{"formula": "ZnAl2GeN4", "sg": "Pmn21", "xc": "HSE06 hybrid DFT", "volume [Å³/atom]": 11}
{"formula": "orthorhombic RhNd2Ge3", "sg": "Pmm2, no. 25", "xc": "r2SCAN meta-GGA", "volume [Å³/atom]": 22}